PBEsol ΔSCF on r2SCAN+rVV10 geometries gives an In atom (in CH3In; bonded to C, and to 3 Ru of the surface) of reacted InMe3 (split into CH3In (on Ru) and 2 × CH3 (on Ru)) on adsorbate-free Ru (0001) facet (coverage 0.99 per nm²) (remark: not checked against measurements; other products may be lower) a core-level In 3d5/2 binding-energy shift (relative to In bonded to 3 C in gaseous InMe3, after adding the adsorbate-free surface's work function) of -1.59 eV.

HSE06 ΔSCF on r2SCAN+rVV10 geometries gives a surface In atom (bonded to 4 O, and to Cl of the adsorbate; 0.9 Å below the adsorbate-free surface's top heavy atom; one of 2 alike) beside the adsorbed product of the step MoO2Cl2 → MoO2Cl* + Cl* on C-type (bixbyite) In2O3(111) without adsorbates (coverage 0.56 per nm²) (remark: its lab check passed, but had no case like this; the product may have lower forms) a core-level In 3d5/2 binding-energy shift (relative to the substrate's own line) of 0.53 eV.

RPBE ΔSCF on r2SCAN+rVV10 geometries gives an In atom (in C2H6In; bonded to 2 C, and to 2 Si and 2 Ti of the surface) of reacted InMe3 (split into C2H6In (on Si and Ti) and CH3 (on Si)) on bare, unpassivated (001) surface of the C54 polymorph of TiSi2 (coverage 0.64 per nm²) (remark: not checked against measurements; the thin slab distorts; the surface is metastable, as it has a lower form; other products may be lower) a core-level In 3d5/2 binding-energy shift (relative to In bonded to 3 C in gaseous InMe3, after adding the adsorbate-free surface's work function) of -2.61 eV.

HSE06 ΔSCF on r2SCAN+rVV10 geometries gives a surface In atom (bonded to 4 O, and to N of the adsorbate; 1.1 Å below the adsorbate-free surface's top heavy atom) beside intact adsorbed Sn(NMe2)4 on bare amorphous InGaZnO4 (coverage 0.86 per nm²) (remark: its lab check passed, but had no case like this; one small patch, and a learned potential made the glass) a core-level In 3d5/2 binding-energy shift (relative to the substrate's own line) of -0.24 eV.

PBEsol ΔSCF on r2SCAN+rVV10 geometries predicts that a surface In atom (bonded to 3 P, and to Cl of the adsorbate; 0.2 Å below the adsorbate-free surface's top heavy atom) beside reacted Cl2 (split into Cl (on In) and Cl (on P)) on bare, unpassivated (110) InP (coverage 0.68 per nm²) (remark: its lab check passed, but had no case like this; other products may be lower) has a core-level In 3d5/2 binding-energy shift (relative to the substrate's own line) of 0.01 eV.

r2SCAN ΔSCF on r2SCAN+rVV10 geometries predicts that an In atom (bonded to 3 C, and to F of the surface) of intact adsorbed InMe3 on amorphous Al2O3 with 7.2 F per nm² (coverage 0.90 per nm²) (remark: not checked against measurements; one small patch, and a learned potential made the glass; the surface is metastable, as it has a lower form; at best metastable, as a reacted form is lower; a bond of the surface opens) has a core-level In 3d5/2 binding-energy shift (relative to In bonded to 3 C in gaseous InMe3) of 1.60 eV, an initial-state part of the In 3d5/2 shift (relative to In bonded to 3 C in gaseous InMe3) of 2.30 eV and a final-state (screening) part of the In 3d5/2 shift (relative to In bonded to 3 C in gaseous InMe3) of -0.70 eV.

r2SCAN ΔSCF on r2SCAN+rVV10 geometries predicts that an In atom (in CH3In; bonded to C, and to 2 Ni and 2 Si of the surface) of reacted InMe3 (split into CH3In (on Ni and Si) and 2 × CH3 (on Si)) on NiSi(010) (clean surface, Pnma indexing, b = shortest axis) (coverage 0.89 per nm²) (remark: not checked against measurements; the thin slab distorts; the surface is metastable, as it has a lower form; other products may be lower) has a core-level In 3d5/2 binding-energy shift (relative to In bonded to 3 C in gaseous InMe3, after adding the adsorbate-free surface's work function) of -1.94 eV, an initial-state part of the In 3d5/2 shift (relative to In bonded to 3 C in gaseous InMe3, after adding the adsorbate-free surface's work function) of 1.20 eV and a final-state (screening) part of the In 3d5/2 shift (relative to In bonded to 3 C in gaseous InMe3, after adding the adsorbate-free surface's work function) of -3.14 eV.

HSE06 ΔSCF on r2SCAN+rVV10 geometries predicts that an In atom (bonded to 3 Cl, and to N of the surface) of intact adsorbed InCl3 on β-Si3N4(0001) slab terminated by 6.0 NH2 and 6.0 NH per square nanometer of surface (coverage 0.67 per nm²) (remark: not checked against measurements) has a core-level In 3d5/2 binding-energy shift (relative to In bonded to 3 Cl in gaseous InCl3) of -3.58 eV.

PBEsol ΔSCF on r2SCAN+rVV10 geometries predicts that an In atom (bonded to 3 Cl, and to O of the surface) of intact adsorbed InCl3 on amorphous SiO2 with 4.1 OH groups/nm² (coverage 0.69 per nm²) (remark: not checked against measurements; one small patch, and a learned potential made the glass; the surface is metastable, as it has a lower form) has a core-level In 3d5/2 binding-energy shift (relative to In bonded to 3 Cl in gaseous InCl3) of -1.58 eV.

PBEsol ΔSCF on r2SCAN+rVV10 geometries predicts that an In atom (in ClIn; bonded to Cl, and to 2 Ru of the surface) of reacted InCl3 (split into ClIn (on Ru) and 2 × Cl (on Al and Ru)) on bare, unpassivated (110) RuAl (coverage 1.00 per nm²) (remark: not checked against measurements; other products may be lower) has a core-level In 3d5/2 binding-energy shift (relative to In bonded to 3 Cl in gaseous InCl3, after adding the adsorbate-free surface's work function) of -4.51 eV.

HSE06 ΔSCF on r2SCAN+rVV10 geometries predicts that an In atom (in CH3In; bonded to C, and to 2 Si of the surface) of reacted InMe3 (split into CH3In (on Si) and 2 × CH3 (on Si)) on Si(100)-p(2×2) (clean, buckled dimers) (coverage 0.85 per nm²) (remark: not checked against measurements; other products may be lower) has a core-level In 3d5/2 binding-energy shift (relative to In bonded to 3 C in gaseous InMe3) of -1.01 eV.